DFT results

reaction of the OH⁻ anion with Si(OH)₃–Ge(SiH₃)₃ (model compound for SiGe) that cleaves the Si–Ge linkage in water, plus 3 explicit H2O, etchant conc. 1 M, proceeding associatively | ωB97M-V/SMD//B3LYP-D4 (remark: this method missed its lab check; the change with temperature is unreliable; ωB97M-V's barriers for Ge and SiGe are far above those from measured etch rates) | effective activation Gibbs energy at 80 °C (maximum rise above the lowest preceding minimum, reactants included) 57.1 kJ/mol | log10 of the Eyring rate constant per bond (s⁻¹) at 80 °C and 1 M etchant 4.4
the aqueous cleavage of the Si-N bond of SiH(OH)2-NHSiH3 (a cluster model of silicon nitride) by OH⁻ with N(CH3)4⁺, 3 further explicit waters, etchant at 1 mol/L, its parts already together, associative path | ωB97M-V/SMD//B3LYP-D4 (remark: this method missed its lab check; the change with temperature is unreliable; ωB97M-V's Si-N barriers are far below those from measured etch rates) | effective activation Gibbs energy at 80 °C (maximum rise above the lowest preceding minimum, reactants included) 63.8 kJ/mol | log10 k (Eyring, per bond, k in s⁻¹, 80 °C, 1 M preassociated etchant) 3.4
W–O bond-breaking reaction in the etching of WO₃ by aqueous HF₂⁻ with NH₄⁺, modeled by the WO₂(OH)-OWO₂OH cluster, route starting with metal binding of the new group, in 1 M pre-associated etchant with 3 extra explicit solvent waters | ωB97M-V/SMD//B3LYP-D4 (remark: this method missed its lab check; the change with temperature is unreliable; the vibrations don't confirm a saddle; the metal has fewer neighbors than in many solids, so may react far more easily than its film; the metal may hold too few waters; ωB97M-V's barriers on metals are below measured ones; forms with a further bridge, which can be much lower, were left out) | effective activation Gibbs energy at 80 °C (maximum rise above the lowest preceding minimum, reactants included) 55.0 kJ/mol | log10 k (Eyring, per bond, k in s⁻¹, 80 °C, 1 M preassociated etchant) 4.7
aqueous oxidation of the Si-H bond of Si(OH)-H on an edge of a ten-atom cage cut from silicon and capped with H, as on a (100) face (a cluster model of silicon) by peracetic acid with HF, 3 more explicit waters, c(etchant) = 1 mol/L, etchant preassembled, oxidation in multiple steps | ωB97M-V/SMD//B3LYP-D4 (remark: this method missed its lab check; the change with temperature is unreliable) | effective activation Gibbs energy at 80 °C (maximum rise above the lowest preceding minimum, reactants included) 111.9 kJ/mol | log10 k (Eyring, per bond, k in s⁻¹, 80 °C, 1 M preassociated etchant) -3.7
Si-O bond-breaking step in the wet etch of Si(CH₃)₂(OH)-OSiH₃ (low-k organosilicate glass cluster model) by aqueous HF with H₃PO₄, with 3 extra water molecules treated explicitly, 1 mol L⁻¹ preassembled etchant, via an associative pathway | ωB97M-V/SMD//B3LYP-D4 (remark: this method missed its lab check; the change with temperature is unreliable) | effective activation Gibbs energy at 80 °C (maximum rise above the lowest preceding minimum, reactants included) 85.4 kJ/mol | log10 k (Eyring, per bond, k in s⁻¹, 80 °C, 1 M preassociated etchant) 0.2 | effective activation Gibbs energy at 160 °C (maximum rise above the lowest preceding minimum, reactants included) 101.7 kJ/mol | log10 k (Eyring, per bond, k in s⁻¹, 160 °C, 1 M preassociated etchant) 0.7